DD-PBE0 on HSE06 geometries run on wurtzite AlN, Hf-Zr pair (HfAl–ZrAl), charge 0, spin 1, about Cs symmetry, nucleus: Hf with 5 N at 2.05 to 2.88 Å, part of the defect, 2.84 Å from the atom with the most spin (remark: hardly checked against measurements for such a metal; the ground state is unsure; the orbital term is left out, and may be large; the isotropic part lacks core polarization) finished: ¹⁷⁷Hf Fermi contact hyperfine interaction = 15.7 MHz, ¹⁷⁷Hf dipolar HFC A_dip (A∥ = A_iso + 2A_dip) = -5.74 MHz
r2SCAN on HSE06 geometries run on baddeleyite-type HfO2, Zr-vacancy pair (ZrHf–VO), charge +1, spin 1/2, on the O site with 3 Hf at a mean 2.08 Å, about C1 symmetry, nucleus: Hf with 6 O at 2.03 to 2.16 Å, 4.1 Å from the atom with the most spin (remark: the isotropic part lacks core polarization) finished: ¹⁷⁷Hf Fermi contact hyperfine interaction = 94.7 MHz, ¹⁷⁷Hf dipolar HFC A_dip (A∥ = A_iso + 2A_dip) = 7.94 MHz
PBEsol on HSE06 geometries run on HfZrO4 (Pc, monoclinic), N-W pair (NO–WHf), polar orthorhombic phase, Hf and Zr in alternate (001) planes, charge 0, spin 1/2, on the O site with 2 Hf and 1 Zr at a mean 2.11 Å, about C1 symmetry, nucleus: Hf with 7 O at 2.02 to 2.31 Å, 3.77 Å from the atom with the most spin (remark: hardly checked against measurements for such a metal; the isotropic part lacks core polarization) finished: ¹⁷⁷Hf Fermi contact hyperfine interaction = 3.36 MHz, ¹⁷⁷Hf dipolar HFC A_dip (A∥ = A_iso + 2A_dip) = 0.75 MHz
HSE06 run on HfSiO4 (I41/amd, tetragonal), Al-Ti pair (AlSi–TiHf), charge +1, spin 1, about C1 symmetry, nucleus: Hf with 8 O at 2.05 to 2.29 Å, 2.2 Å from the atom with the most spin (remark: hardly checked against measurements for such a metal; the isotropic part lacks core polarization) finished: ¹⁷⁷Hf Fermi contact hyperfine interaction = -7.05 MHz, ¹⁷⁷Hf dipolar HFC A_dip (A∥ = A_iso + 2A_dip) = -0.39 MHz